DFT results

monoclinic HfO₂ (P2₁/c, monoclinic), Sn_Hf–V_O pair, charge -2, on the O site with 3 Hf at 2.04 to 2.14 Å, atom: Sn with 4 O at 2.16 to 2.60 Å, part of the defect | HSE06 ΔSCF on r2SCAN geometries (remark: such values missed their lab check, which had only other elements) | Sn 3d BE shift referenced to the tin-on-hafnium defect with charge 0 -3.14 eV
zinc blende InP, Cd_In–Sn_In pair, charge 0, atom: Sn with 4 P at 2.50 to 2.53 Å, part of the defect | PBEsol ΔSCF on r2SCAN geometries (remark: such values missed their lab check, which had only other elements; one k-point can split like atoms by about 0.3 eV) | Sn 3d BE shift referenced to the tin-on-indium defect with charge +1 -0.27 eV
ZB GaAs, C_As–Sn_Ga pair, charge 0, atom: Sn with 1 C at 2.21 Å and 3 As at 2.64 Å, part of the defect | HSE06 ΔSCF on r2SCAN geometries (remark: such values missed their lab check, which had only other elements; one k-point can split like atoms by about 0.3 eV) | Sn 3d BE shift referenced to the tin-on-gallium defect with charge +1 -0.27 eV